Calculated properties

- the reaction Ir(CH2CHCHCH2)* → Ir* + CH2CHCHCH2* on Ir(211): rev-vdW-DF2 (remark: the barrier may be too low, as DFT didn't follow the whole path; the saddle is mainly another motion than the bond's breaking) Ir-C distance in the transition state (breaking bond) 3.66 Å, magnitude of the transition state's imaginary frequency (rigid slab) 81 cm-1, net Bader charge on the adsorbate in the transition state -0.19 e, zero-point correction to the forward barrier 0.01 eV